Crystal & Space group & Case & Functional & Remark & Energy of substitution [eV] \\
\hline
rock-salt niobium carbide & - & Na(Nb), 1 out of 16 & r²SCAN & - & 3.83 \\
SnGeSeTe & Cm & P(Se), 1 out of 9 & HSE & doubtful: it includes the strain energy of another functional's geometry & 1.20 \\
ZrPdSi & Pnma & Zn substituting for Pd, 1 in 8 & r2SCAN+rVV10 & - & 1.49 \\
Pd2Ge & I4/mmm & Ga(Ge), 1 out of 8 & MACE-MPA-0 (machine-learned potential) & doubtful & -0.34 \\
BiAlO3 & P4mm & Ge(Bi), 1 out of 8 & HSE & - & 1.22 \\
Na5PuO6 & C2/m & P(O) (site 1 of 2), 1 out of 18 & SevenNet-0 (machine-learned potential) & - & 5.94 \\
β-MoSi2 & P6222 & Pt substituting for Si, 1 in 18 & r²SCAN & - & 0.91 \\
YbBi2O4I & P4/mmm & S substituting for O, 1 in 16 & HSE & - & 3.22 \\
TaWSi4 & C2/m & Ge substituting for Si (next to 5 Si, 4 Ta and 1 W), 1 in 24 & rev-vdW-DF2 & doubtful: it includes the strain energy of another functional's geometry & 0.66 \\
osmium disilicide & Cmce & Ru(Os) (site 2 of 2), 1 out of 8 & r²SCAN & - & -0.25 \\
Hf2NbMo3 & R-3m & W(Hf), 1 out of 8 & HSE & doubtful: it includes the strain energy of another functional's geometry & 1.22 \\
Cs2Cd2AsBi & P4mm & Ga(Cd), 1 out of 8 & r²SCAN & - & 0.41 \\
V5RuSi2 & P-4m2 & Ge(Si), 1 out of 8 & PET-OMAD-S (machine-learned potential) & - & 0.62 \\
Mo3Co & Pm-3n & Ni(Co), 1 out of 8 & r²SCAN & doubtful: it includes the strain energy of another functional's geometry & -0.14 \\
Ba7Ca & Fm-3m & Hf(Ca), 1 out of 4 & MS-PBEl & doubtful: it includes the strain energy of another functional's geometry & 3.34 \\
D011 nickel trialuminide & - & Ga(Ni), 1 out of 8 & BEEF-vdW & doubtful: it includes the strain energy of another functional's geometry & 2.27 \\
Sr2AgGa3Al4 & P-4m2 & Li(Ag), 1 out of 4 & PET-OMAD-S (machine-learned potential) & - & 0.17 \\
Nb4Pt5Sn5 & P1 & Al(Pt) (7-fold site), 1 out of 10 & r²SCAN & - & 3.66 \\
BaTl2S2 & R-3m & Cd substituting for Tl, 1 in 14 & r²SCAN & doubtful: it includes the strain energy of another functional's geometry & 0.77 \\
gamma-magnesium orthosilicate & - & Te(Mg), 1 out of 8 & r²SCAN & - & 8.66 \\
Ba4OBr6 & P63mc & Sr(Ba) (10-fold site), 1 out of 16 & vdW-DF3-opt2 & doubtful: it includes the strain energy of another functional's geometry & 0.26 \\
Zn2Si2P3As & C2 & Te substituting for As, 1 in 4 & PET-OMat-S (machine-learned potential) & - & 0.75 \\
Zn7S4Se3 & R3 & As(Se), 1 out of 6 & r²SCAN & - & 2.44 \\
L12 CrPt3 & - & Ni(Pt), 1 out of 24 & PET-OMat-S (machine-learned potential) & - & 0.17 \\
Au7AgIn2Sn2 & C2/m & Bi substituting for Sn, 1 in 4 & PET-OMat-S (machine-learned potential) & - & 0.36 \\
TaNbW4 & P-3m1 & Pb(Ta), 1 out of 6 & HSE & - & 2.88 \\
Sn2GeSi2 & C2/m & In(Ge), 1 out of 6 & r2SCAN+rVV10 & - & 0.66 \\
Sc5As4Se & C2/m & Sb substituting for As (site 2 of 2), 1 in 12 & optPBE-vdW & doubtful: it includes the strain energy of another functional's geometry & 1.21 \\
HfTaN2 & P-3m1 & Zr(Hf), 1 out of 9 & GGA-PBEsol & - & -0.13 \\
Pd6CuBi & P4/mmm & Pb(Bi), 1 out of 4 & HSE & doubtful: it includes the strain energy of another functional's geometry & 0.08 \\
IrSF & R3m & Sb(S), 1 out of 16 & LDA & doubtful: it includes the strain energy of another functional's geometry & 1.50 \\
BaAu2GeTe4 & I222 & Sn substituting for Ge, 1 in 4 & r²SCAN & - & -0.32 \\